## ordered Si₀.₅Ge₀.₅ (Imm2)
MACE-MPA-0 (machine-learned potential) results
θ_D from elastic constants: 401.5 K

## InGa₂AlSb₄ (indium gallium aluminum antimonide) (Pm)
PET-OMAD-S (machine-learned potential) results
θ_D from elastic constants: 228.9 K

## NiAg intermetallic (P-6m2)
revPBE results
θ_D from elastic constants: 295.9 K

## RuSe₂ (ruthenium selenide) (Pnnm)
PBE results
θ_D from elastic constants: 406.0 K

## AlB2-type TaB₂ (P6/mmm)
r²SCAN results
θ_D from elastic constants: 650.0 K
experimental value: Debye temperature 452 K (calorimetric, low temperature, acoustic modes only convention, low-temperature heat capacity)

## ZrS₂ (zirconium sulfide) (P2₁/c)
PBEsol results
θ_D from elastic constants: 365.2 K

## CuPt-ordered In₀.₅Ga₀.₅P (R3m)
LDA results
θ_D from elastic constants: 353.4 K

## wurtzite MgO (P6₃mc)
LDA results
θ_D from elastic constants: 596.0 K
experimental value: MgO (periclase, Fm-3m): Debye temperature 946 K (single crystal)

## MnZnS₂ (manganese zinc sulfide) (Cm)
MACE-MPA-0 (machine-learned potential) results
θ_D from elastic constants: 262.5 K

## CdHgSSe (Pmm2)
r²SCAN+rVV10 results
θ_D from elastic constants: 162.4 K

## MnSe (manganese selenide) (P6₃/mmc)
PBEsol results
θ_D from elastic constants: 295.4 K
experimental value: MnSe (cubic, Fm-3m): Debye temperature 360 K

## Ca3MnO4 (Pm-3m)
MACE-MPA-0 (machine-learned potential) results
θ_D from elastic constants: 631.7 K

## GaIn₂AlO₆ (gallium indium aluminum oxide) (R3)
PBEsol results
θ_D from elastic constants: 537.5 K

## alpha-PbO2-type SnO2 (Pbcn)
PBEsol results
θ_D from elastic constants: 497.2 K
experimental value: SnO2 (rutile, P42/mnm): Debye temperature 563 K

## Pb₂CuIn intermetallic (P4/mmm)
PBEsol results
θ_D from elastic constants: 112.6 K

## GaAlPSb (Pm)
PET-OMat-S (machine-learned potential) results
θ_D from elastic constants: 330.4 K

## MgCd₂ZnSe₄ (magnesium cadmium zinc selenide) (I-4)
PBE results
θ_D from elastic constants: 212.9 K

## YIn₂GaO₆ (yttrium indium gallium oxide) (R3)
PBE results
θ_D from elastic constants: 432.4 K

## wurtzite AlAs (P63mc), on the lattice of GaAs
PBE results
θ_D from elastic constants: 377.2 K
experimental value: unstrained AlAs (sphalerite, F-43m): Debye temperature 417 K

## Cd₅ZnS₅Se (P3m1)
PBE results
θ_D from elastic constants: 221.8 K

## VTaC₂ (vanadium tantalum carbide) (P4/mmm)
r²SCAN results
θ_D from elastic constants: 711.0 K

## MnCo₃ intermetallic (P4/mmm)
MEAM (force field) results
θ_D from elastic constants: 429.8 K

## K₂InGaSe₄ (potassium indium gallium selenide) (I-42m)
PBEsol results
θ_D from elastic constants: 199.4 K

## Al₄N₃P (Amm2)
PET-OMat-S (machine-learned potential) results
θ_D from elastic constants: 727.7 K